With r2SCAN with spin-orbit coupling, by independent particles and with the shift to HSE06's gap, where absorption reaches 1 per μm, we obtain for ordered Hf₀.₅Zr₀.₅OSe (R3) (gap: HSE06, wavelength: 589, thickness: 500) (remark: by direct transitions alone, 0.55 eV above the indirect gap) a photon energy at which absorption reaches 1 per μm with spin-orbit coupling of 3.49 eV. With r2SCAN with spin-orbit coupling, by independent particles and with the shift to r2SCAN+rVV10's gap, where absorption reaches 1 per μm, we obtain for Bi₂AuGeSe₅ (P2/m) (gap: own, wavelength: 589, thickness: 500) a photon energy at which absorption reaches 1 per μm with spin-orbit coupling of 0.56 eV. Calculations on NaAsTe₂ (P2₁) (gap: HSE06, wavelength: 1550, thickness: 500) with r2SCAN with spin-orbit coupling, by independent particles and with the shift to HSE06's gap, where absorption reaches 1 per μm (remark: by direct transitions alone, 0.20 eV above the indirect gap) yield a photon energy at which absorption reaches 1 per μm with spin-orbit coupling of 1.48 eV.